First-principles data

gallium orthotantalate (GaTaO4) (Pnc2, #30), calculated at 600 K by r²SCAN -> lattice contribution to the thermal conductivity 3.6 W/(m·K), isotope-pure lattice thermal conductivity (LTC) 3.6 W/(m·K), κL at 100 nm grain size 2.9 W/(m·K), thermal diffusivity α (lattice only) 1.0 mm²/s, heat capacity at constant volume (Cv) 3.57 MJ/(m³ K), heat-capacity-weighted relative anharmonic linewidth (% of phonon frequency) 5.6
CuAlF6 (R-3, #148), calculated at 300 K by r²SCAN -> lattice contribution to the thermal conductivity 16 W/(m·K), isotope-pure lattice thermal conductivity (LTC) 16 W/(m·K), κL at 100 nm grain size 11 W/(m·K), thermal diffusivity α (lattice only) 5.3 mm²/s, heat capacity at constant volume (Cv) 3.05 MJ/(m³ K), heat-capacity-weighted relative anharmonic linewidth (% of phonon frequency) 1.2